Calculated properties

wurtzite AlN (P63mc), C on N's site next to Sc on Al's site by r2SCAN → binding energy (positive means attraction) for (C_{N}-Sc_{Al})^3+ from C_{N}^3+ + Sc_{Al}^0 0.89 eV, binding energy (positive means attraction) for (C_{N}-Sc_{Al})^0 from C_{N}^0 + Sc_{Al}^0 0.43 eV, binding energy (positive means attraction) for (C_{N}-Sc_{Al})^- from C_{N}^- + Sc_{Al}^0 -0.04 eV
ZnHg2S3 (P3m1), neutral vacancy on the Zn sublattice, Zn-rich conditions by r2SCAN → formation energy of the unrelaxed defect 3.98 eV, net moment change 0.0 Bohr magnetons
4H-SiC (P63mc), Si on C's site next to interstitial C by r2SCAN (remark: at or just beyond a band edge in HSE06) → transition level ε(2−/0) measured from the VBM 2.73 eV
hafnium titanate (P2/c), self-trapped hole (STH) by r2SCAN → E_trap 0.46 eV, energy level above the valence band maximum 1.43 eV, strain energy of the distorted lattice 0.97 eV, hopping activation energy Ea 0.13 eV